DFT results

When undoped KTaO3 (perovskite, Pm-3m) is measured, the band gap is 3.5 eV (approximate). A neutral Ta vacancy (4-fold site) in KTaO3 in C2/c (40-atom cell) was studied in hybrid DFT (HSE06), where its computed widest gap near the Fermi level equals 2.601 eV, its computed gap between filled and empty levels equals 0.038 eV, its net spin moment of the cell equals 1 μB and its largest spin moment on one atom equals 0.649 μB.